Formula & Space group & Case & Method & Remark & Result \\
\hline
Ir$_{2}$Ca$_{3}$Ge$_{2}$ & No. 57 & - & r2SCAN & - & energy of the cheapest swap of two unlike atoms 1.62 eV \\
LaMg7 & Immm & - & r²SCAN+rVV10 & - & density 2.59 g/cm³; cohesive energy 2.15 eV/atom; states at Fermi level 0.426 per eV per atom \\
CdTl$_{2}$Br$_{2}$Cl$_{2}$ (210) & No. 139 & - & r²SCAN+rVV10 & - & surface energy 0.28 J/m² \\
TaSi (121) & No. 71 & - & r2SCAN & - & work function 4.23 eV \\
Al$_{6}$PtCa (102) & No. 123 & - & r2SCAN & - & surface energy 1.11 J/m² \\
Ga$_{2}$Pt$_{2}$Mg (0001) & No. 164 & - & r2SCAN & - & surface energy 1.21 J/m² \\
TiFe$_{3}$O$_{6}$ & No. 1 & - & r²SCAN+U & the magnetic order is undecided & largest atomic moment 3.88 μB; magnetisation 0.00 T; lead of parallel spins over the best other order -166 meV per magnetic atom \\
C-type Lu$_{2}$O$_{3}$ & - & Ca$_\text{i}$ center & r2SCAN & - & binding energy of one added Ca atom -3.99 eV; voltage for one added Ca atom -1.99 V; volume that one added Ca atom takes up 15.6 Å³; change of the cell's net moment with one Ca atom added 0.00 μB \\